Calculated properties

## triclinic RaFe4S7 (P1, triclinic)
DFT-r2SCAN results
volume: 23 A^3/atom

## Sr4Zn2Sn3N8 (P-3m1)
r2SCAN+rVV10 results
total magnetic moment per atom: 0.0 μ_B/atom

## tetragonal BiCuIn2Te2 (I-4m2, tetragonal)
DFT-HSE06 results
crystal density: 6.33 g/cm^3

## CsAg2PS4 (I222)
r2SCAN+rVV10 results
crystal density: 4.19 g/cm^3
decomposition energy ΔEd (compound minus competing phases): 13 meV per atom
cohesion energy: 3.45 eV atom⁻¹

## monoclinic UFeSi2 (P21/m, monoclinic), species: ice, start: crystal
DFT-PBE results
first-step mass uptake from ice: 1.0 %

## hexagonal Ca3IrPd2In3 (P-62m, hexagonal), NSP calculation
DFT-r2SCAN results
crystal density: 7.21 g/cm^3
cohesion energy: 3.89 eV atom⁻¹
N(EF): 0.40 per eV per atom

## hexagonal EuNi4Cu (P63/mmc, hexagonal)
r2SCAN+U, with Eu²⁺ and U = 5 eV results
energy gap Eg including the 4f states at the r2SCAN+U level: 0.00 eV

## CrVF5 (C2/c)
r2SCAN+U results
volume: 13 A^3/atom

## hexagonal Lu3Pt5Sn2 (P63/mmc, hexagonal)
DFT-r2SCAN results
heat of formation: -1.0 eV atom⁻¹

## tetragonal Li4PdZnGe2 (P-4m2, tetragonal)
DFT-r2SCAN results
bulk elastic modulus: 66 GPa

## orthorhombic LiSbO3 (Pnna, orthorhombic), element: Li, temperature: 800, vacancies: 2
PET-MAD, by classical dynamics results
remark: perhaps an upper limit
log₁₀ D*(Li) (value or upper bound, 800 K, 2% Li vacancies, uMLIP MD): -6.57 cm²/s

## tetragonal CsCoFeO4 (I-4, tetragonal)
r2SCAN+U results
crystal density: 3.70 g/cm^3
decomposition energy ΔEd (compound minus competing phases): 61 meV per atom

## RbErO2 (R-3m)
DFT-r2SCAN results
heat of formation: -3.0 eV atom⁻¹

## hexagonal Zr5RuSb3 (P63/mcm, hexagonal)
DFT-r2SCAN results
crystal density: 7.98 g/cm^3
decomposition energy ΔEd (compound minus competing phases): 55 meV per atom
cohesion energy: 5.43 eV atom⁻¹
N(EF): 0.94 per eV per atom

## hexagonal Sc2Ni3Be7 (P6/mmm, hexagonal)
DFT-r2SCAN results
bulk elastic modulus: 129 GPa

## CsScHfO4 (P21/m)
DFT-HSE06 results
calculated band gap Eg: 5.4 eV